Calculated properties

| Formula | Space group | Case | Method | Remark | Result |
|---|---|---|---|---|---|
| HCOOH* → COOH* + H* on Mo(321) precovered with 1.2 C6H6/nm² | - | 1.67 nm² cell | optB88-vdW//rev-vdW-DF2 | the same calculation in rev-vdW-DF2 missed its lab check on clean surfaces' barriers | activation barrier from the adsorbed reactant 0.36 eV; reverse activation barrier from the separately adsorbed products 0.97 eV |
| reaction of Si(OH)3(Ge(SiH3)3) with H2O in water to yield Si(OH)4 and GeH(SiH3)3 | - | undissociated molecules at 1 mol/L in pure water, no explicit solvent | r2SCAN-D4/SMD//B3LYP-D4 | checked against only a few measurements | Gibbs energy of reaction at 25 °C -97.7 kJ/mol |
| (10-10)-oriented AlN whose outermost Al atoms each carry one NH2 and whose outermost N atoms each carry one H | - | Si atom (in SiH3; bonded to 3 H, and to N of the surface) of the adsorbed product of the step N-H* + SiH3(NiPr2) → N-SiH3* + HNiPr2, coverage 1.08 per nm² | r2SCAN ΔSCF on r2SCAN+rVV10 geometries | not checked against measurements; the product may have lower forms | core-level Si 2p3/2 binding-energy shift (relative to Si bonded to 3 H and N in gaseous SiH3(NiPr2)) -1.31 eV; initial-state part of the Si 2p3/2 shift (relative to Si bonded to 3 H and N in gaseous SiH3(NiPr2)) -0.33 eV; final-state (screening) part of the Si 2p3/2 shift (relative to Si bonded to 3 H and N in gaseous SiH3(NiPr2)) -0.98 eV |
| outward H diffusion at Ti5Si3(0001) (Si/Ti termination) | - | the most weakly bound atom of an adsorbed layer of 10.4 H atoms/nm² (5 per cell), with the others left on the surface, from its most stable site 2.15 to 4.3 Å deep to that up to 2.15 Å deep, no tunneling | r2SCAN+rVV10 + harmonic transition-state theory on rescaled rev-vdW-DF2 geometries and vibrations | not checked against measurements; the slab may have a lower magnetic state | log10 of the rate constant in s⁻¹ (200 °C) 8.0; log10 of the rate constant in s⁻¹ (300 °C) 8.9; log10 of the rate constant in s⁻¹ (400 °C) 9.5 |
| amorphous gallium-zinc oxide (1:1 Ga:Zn) | - | Ga atom (with a share of the trapped electrons; neighbours O at 1.84, 1.89 and 1.94 Å; nearest metal Ga at 2.47 Å; 4.33 Å from the defect) at interstitial H (charge -1; as a hydroxyl; nearest metals Zn at 2.4 Å, Zn at 2.5 Å, Ga at 2.6 Å, Zn at 2.7 Å and Ga at 2.9 Å) | HSE06 on r2SCAN geometries | such values missed their lab check; a learned potential made the glass; metals trap two of the electrons | quadrupole coupling C_Q of ⁷¹Ga 25.5 MHz; field-gradient asymmetry η 0.61 |
| C | Fd-3m | Hg on C's site, charge 0, spin 1, about C2v symmetry, nucleus: C with 4 C at 1.49 to 1.57 Å, 1.49 Å from the atom with the most spin, mean of 4 alike | HSE06 | - | isotropic ¹³C hyperfine coupling a -9.88 MHz; axial ¹³C hyperfine coupling b (A∥ = a + 2b) 0.67 MHz; net spin on the atom (in its Voronoi cell) 0.000 electrons; net s spin on the atom (in its PAW sphere) -0.003 electrons; net p spin on the atom (in its PAW sphere) -0.009 electrons |
| perovskite KTaO3 | - | (111) film at -2% biaxial strain, space group R-3m, pseudocubic axes a ≤ b ≤ c | LDA | the same calculation in r2SCAN+rVV10 missed its lab check; r2SCAN+rVV10 missed a lab check of how strain shifts anatase's soft mode; the soft mode is very sensitive to the pseudopotentials | soft-mode frequency along a 112 cm-1; soft-mode frequency along b 112 cm-1; soft-mode frequency along c 112 cm-1; soft-mode share of the ionic permittivity along a 0.38; soft-mode share of the ionic permittivity along b 0.38; soft-mode share of the ionic permittivity along c 0.38 |
| iridium(IV) oxide | No. 136 | Mg_Ir center | r²SCAN | not checked against measurements | solution energy (against bulk Mg and bulk Ir) -3.88 eV |
| wurtzite GaN | P63mc | Cd on Ga's site next to Sn on Ga's site, charge 0 | r²SCAN | - | Bader charge of Ga (one atom 4.0 Å from the defect's centre) 1.62 e; Bader charge of Ga (mean over 2 atoms 4.2 Å from the defect's centre) 1.62 e; Bader charge of Ga (mean over 2 atoms 4.6 Å from the defect's centre) 1.62 e; Bader charge of N (one atom 4.6 Å from the defect's centre) -1.62 e |
| β-Ga2O3 | C2/m | Si on Ga's site next to interstitial O, charge -1, at a 4-fold site of Ga, C1 symmetry, local vibrational mode: the 3rd highest of 3 | r²SCAN | its lab check passed, but had no case like this; the structure may be metastable in r2SCAN; may lie within the host's longitudinal optical band | harmonic wavenumber 839 cm-1; harmonic wavenumber (³⁰Si in place of ²⁸Si at the defect's Si) 837 cm-1; harmonic wavenumber (¹⁸O in place of ¹⁶O at the defect's O) 835 cm-1 |
| 2H-WS2 (P63/mmc) with Se on 2.08% of the S sites (7.7×10²⁰ cm⁻³) | - | bulk layered crystal, periodic array of neutral dopants, at the undoped r2SCAN+rVV10 lattice, no spin-orbit coupling | HSE06 on r2SCAN+rVV10 geometries | this method missed its lab check | theoretical change in the band gap on doping (between the host-like band edges) -0.011 eV |
| hafnium(IV) carbide | No. 225 | Mn_Hf center, rich limits set by the pure elements or spontaneous vacancies, ignoring other compounds | PBEsol on r2SCAN geometries | not checked against measurements | solution energy (Hf-rich, Mn from bulk Mn) 3.05 eV; solution energy (C-rich, Mn from bulk Mn) 1.83 eV |
| tetragonal strontium titanium trioxide | - | vanadium atom occupying a Ti lattice site, charge -1, spin 1, about C1 symmetry, nucleus: O with 1 Ti at 1.93 Å, 1 V at 1.96 Å and 4 Sr at 2.68 to 2.81 Å, 1.96 Å from the atom with the most spin | HSE06 | some of the distortion may be the host's own | principal ¹⁷O hyperfine value (smallest in size) 0.00 MHz; principal ¹⁷O hyperfine value (middle in size) 4.30 MHz; principal ¹⁷O hyperfine value (largest in size) 6.00 MHz; core-polarization part of the isotropic ¹⁷O hyperfine coupling -0.41 MHz |
| wet chemical oxidation of the Si-Si bond of Si(SiH3)3-SiH3 (Si cluster model) with aqueous H2SO5 | - | 3 further explicit waters, etchant at 1 mol/L, its parts already together, one-step oxidation | r2SCAN-D4/SMD//B3LYP-D4 | this method missed its lab check; another saddle is lower in this method | Gibbs energy barrier at 25 °C (largest rise from the reactants or any minimum reached first) 92.7 kJ/mol; log10 of the Eyring rate per bond in s⁻¹ (25 °C, 1 mol/L of preassociated etchant) -3.5 |
| α-cristobalite SiO2(101) with 4.9 single silanols per nm² | - | band of the symmetric C-H stretch of CH2 bonded to C and Mo (one mode per cell) at the reacting site after the step O-MoCl4* + AlEt3 → O-MoEtCl3* + AlEt2Cl (earlier: MoCl5 binds at O-H and loses Cl as HCl), 1.6 nm² cell | r2SCAN+rVV10 | such values missed their lab check in r2SCAN+rVV10; the product may have lower forms | harmonic wavenumber 3052 cm-1; anharmonic wavenumber (Morse estimate) 2923 cm-1; harmonic wavenumber with D in place of H 2213 cm-1 |
| Co(Me-amd)2/SiHCl3/H2 thermal ALD of CoSi2 on Co/Si-terminated CoSi2(110) | - | doses: 10 Pa for 2 s then 100 Pa for 10 s then 100 Pa for 10 s, with 5 s purges, Me-amd: N,N'-dimethylacetamidinate | a mean-field microkinetic model on rev-vdW-DF2 (worse than guessing on published processes) | this model missed its lab check; the model has no sink for the precursor's carbon, so any that stays limits growth; self-limited growth, off the film's composition | net Co growth per cycle (300 °C) 2.7 atoms/nm²; net Si growth per cycle (300 °C) 0.012 atoms/nm²; net Co growth per cycle (400 °C) 3.0 atoms/nm²; net Si growth per cycle (400 °C) 0.034 atoms/nm² |